{"compound": "Ra3SrSe4", "space_group": "No. 65", "method": "r2SCAN", "remark": "without LO-TO splitting", "maximum zone-center phonon frequency (no LO-TO splitting) [cm-1]": 143}
{"compound": "RbTlCuAuI4", "space_group": "No. 5", "system": "uniaxial strain ∥ [100]: +0.5%", "method": "HSE06", "lowest zone-center optical phonon frequency (negative if imaginary) [cm-1]": 18.88}
{"compound": "K2ScSbTe3S", "space_group": "No. 6", "method": "PBEsol", "vL (polycrystal) [km s⁻¹]": 3.612, "vt (polycrystal) [km s⁻¹]": 2.078, "Debye temperature (elastic) [K]": 218.9}
{"compound": "YGa2Ge2", "space_group": "No. 139", "method": "r²SCAN+D3(BJ)-ATM", "density of states within about 0.2 eV of the Fermi energy [states/eV per atom]": 0.322}